DFT results

Pd₂Cl₃F₅ in Cm / r2SCAN meta-GGA / average distance between each F atom and its closest neighbour: 1.937 angstrom / average distance between each Cl atom and its closest neighbour: 2.238 angstrom
PdKRb₂Cl₅F in Cm / r2SCAN meta-GGA / average distance between each F atom and its closest neighbour: 2.004 angstrom / average distance between each Cl atom and its closest neighbour: 2.435 angstrom
Zn₂SrCl₂F₄ in Cm / r2SCAN meta-GGA / average distance between each F atom and its closest neighbour: 1.999 angstrom / average distance between each Cl atom and its closest neighbour: 2.306 angstrom
PdKRb₂Cl₄F₂ in C2/m / r2SCAN meta-GGA / average distance between each F atom and its closest neighbour: 1.971 angstrom / average distance between each Cl atom and its closest neighbour: 2.463 angstrom